Calculated properties

Co (space group Fm$\bar{3}$m), substitutional vanadium impurity; RPBE; local moment on the solute: -1.2 μB; change in the total moment from the defect: -4.9 μB